r²SCAN gives a Si dangling bond (backed by three Si, a model of the Pb1 centre) with added S near the interface of SiO$_2$ layer on Si(001) (0.7 Å deep in Si, measured from interface 2) (remark: one site in one model; the site was built around H, so may be tight; a lower structure may be missing; not checked against measurements) a passivation reaction energy (negative if exothermic) exchanging atoms with orthorhombic S8 (Fermi level at mid-gap of Si) of -0.54 eV and a passivation reaction energy (negative if exothermic) from H2S, releasing H2 (Fermi level at mid-gap of Si) of -0.26 eV.